At the DFT-r2SCAN level, the (111) surface of ScAg2In (Fm-3m) (remark: perhaps lowered by a distortion) shows a specific surface energy of 1.2 J m-2.

At the DFT-r2SCAN level, the (001) facet of B1 Co2 Mn1 (Pnma) shows a specific surface energy of 2.8 J m-2.

According to DFT-r2SCAN, the (11-1) facet of Ga3 Li2 Ni2 (C2/m) (spin-restricted) has a specific surface energy of 0.8 J m-2.

At the DFT-r2SCAN level, the (111) facet of Sb1 Sn1 Y2 (Cmcm) shows a specific surface energy of 0.7 J m-2.

At the r2SCAN+rVV10 level, the (101) facet of Li2 Mg1 Si1 Te4 (I-4) (remark: may be polar) shows a specific surface energy of 0.5 J m-2.

At the DFT-r2SCAN level, the (211) surface of Cu24Al7Sn (Pm-3m) shows a specific surface energy of 1.6 J m-2.

At the DFT-r2SCAN level, the (111) surface of LuCoC2 (Amm2) (no spin) shows a specific surface energy of 1.8 J m-2.

At the DFT-r2SCAN level, the (42-3) facet of Cu2 Hf3 Pt3 Sc2 Sn5 (C2) (remark: may be polar) shows a specific surface energy of 1.8 J m-2.